rhombohedral Si$_{2}$CGe in R3m (uniaxial strain ∥ [11-20]: -0.75%) was studied in GFN1-xTB (tight binding), where its atomic volume equals 16.5 Å^3/atom.
Within DFT-LDA, monoclinic ordered Mg$_{0.75}$Zn$_{0.25}$S in C2/m (biaxially strained by +2.4% in the (010) plane, cell otherwise fixed) is found to have an electron band mass of 0.31 m0.
Within PET-MAD-S 1.6 (machine-learned potential), hexagonal CrNbGe in P-62m (uniaxial strain ∥ [0001]: +4.5%) is found to have a total energy per atom referenced to zero strain of 17.89 meV atom⁻¹ and an axial stress under uniaxial loading (tensile positive) of 8.184 GPa.
A two-dimensional crystal of GaBiSe$_{2}$Te was studied in HSE, where its theoretical energy band gap equals 0.00 eV.
When Ga2Se3 (α, sphalerite, F-43m) at ambient pressure is measured, the smallest direct gap is 2.1 eV. Ga2Se3 in P6122 (at 4.5 GPa) was studied in HSE06@PBE, where its theoretical minimum direct band gap equals 2.145 eV.
Within vdW-DF-cx, KAlNCl in R3m is found to have a frequency of the lowest Γ-point optical mode (negative values denote imaginary frequencies) of -119.4 cm^-1.
Within GGA-PBE, orthorhombic VHfO$_{4}$ in Pmc2$_{1}$ is found to have a near-Fermi-level density of states (DOS, window half-width ≈ 0.4 eV) of 0.219 states/eV per atom, a spin polarization around the Fermi energy of 73.89 % and a highest spin moment of any atom of 0.718 μB.
Fe9Pt2Pd in P4/mmm was studied in EAM (force field) (remark: without LO-TO splitting), where its top zone-centre optical mode equals 262 cm^-1.
monoclinic V$_{4}$SrO$_{7}$ in C2/c was studied in PBE+U, where its cell parameter a equals 14.39 Å, its b equals 9.819 Å, its lattice parameter c equals 5.738 Å and its ∠(a, c) of the conventional cell equals 109.9 °.
NbTa3Si4 in Pmmm (at 20 GPa) was studied in r²SCAN, where its distance from Ta to its farthest first-shell neighbor equals 2.994 Å and its volumetric change equals -9.146 %.
AuBSe2 in P3m1 (-4.5% biaxial strain in the (0001) plane, other dimensions held) was studied in rSCAN (remark: doubtful), where its mean magnitude of the group velocity on the Fermi surface equals 10.63 10⁵ m/s.
Within GGA-PBEsol, hexagonal ZnCa$_{2}$O$_{3}$ in P-6m2 is found to have an E$_{f}$ of -2.34 eV atom⁻¹.
Within PET-MAD-S 1.6 (machine-learned potential), monoclinic ordered GeS$_{0.5}$Se$_{0.5}$ in P2$_{1}$/c (remark: doubtful: it includes the strain energy of another functional's geometry) is found to have a ΔE relative to the Pmn21 configuration of -1.233 meV atom⁻¹.
cubic ordered Ta$_{0.5}$Nb$_{0.5}$V$_{2}$ in F-43m was studied in r²SCAN, where its near-Fermi-level density of states (DOS, window half-width ≈ 0.2 eV) equals 1.510 states/eV per atom.
hexagonal AuHfGe in P-62m (at p = 2 GPa) was studied in GGA-PBEsol, where its near-Fermi-level density of states (DOS, window half-width ≈ 0.2 eV) equals 0.597 states/eV per atom.
Within GFN1-xTB (tight binding), Ti4AlN3 in P63/mmc (+1.6% biaxial strain in the (0001) plane, other dimensions held) is found to have a total energy per atom referenced to zero strain of 7.430 meV atom⁻¹ and a mean in-plane stress σ$_{∥}$ (positive = tensile) of 6.863 GPa.